First-principles data

Within DFT-HSE06, a vacant Si site adjacent to an O atom occupying a C lattice site in 4H-SiC (4H polytype, charge +1, spin 3/2, on the hexagonal site of C and the quasi-cubic site of Si, about Cs symmetry, nucleus: C with 4 Si at 1.88 to 1.90 Å, 2.9 Å from the atom with the most spin, mean of 3 alike) (remark: a state with opposed spins is lower; not HSE06's ground state) is found to have a smallest-magnitude principal value of the ¹³C hyperfine tensor of 5.38 MHz, an intermediate-magnitude principal value of the ¹³C hyperfine tensor of 5.46 MHz, a principal ¹³C hyperfine coupling constant of largest magnitude of 10.5 MHz and a core contribution to A_iso(¹³C) of -1.63 MHz.
Within DFT-HSE06, a H interstitial defect in diamond (C) (charge 0, spin 1/2, about D3d symmetry, nucleus: C with 1 H at 1.13 Å and 3 C at 1.48 to 1.49 Å, with the most spin, mean of 2 alike) is found to have a smallest-magnitude principal value of the ¹³C hyperfine tensor of 77.0 MHz, an intermediate-magnitude principal value of the ¹³C hyperfine tensor of 77.0 MHz, a principal ¹³C hyperfine coupling constant of largest magnitude of 233 MHz and a core contribution to A_iso(¹³C) of -61.8 MHz.
Within DFT-HSE06, a Sn atom occupying a Si lattice site adjacent to a C atom occupying a Si lattice site in α-quartz SiO2 (space group P3_221) (charge +1, spin 1/2, about C1 symmetry, nucleus: C with 3 O at 1.26 to 1.29 Å, part of the defect, 2.53 Å from the atom with the most spin) is found to have a smallest-magnitude principal value of the ¹³C hyperfine tensor of -0.82 MHz, an intermediate-magnitude principal value of the ¹³C hyperfine tensor of -1.02 MHz, a principal ¹³C hyperfine coupling constant of largest magnitude of 2.08 MHz and a core contribution to A_iso(¹³C) of 0.00 MHz.